- LaAg2Pt3 (#65): MACE-MPA-0 (machine-learned potential) energy of formation -0.53 eV/atom
- Ga4Sb3P (#215): GGA-PBEsol volume 26.2 Å³/atom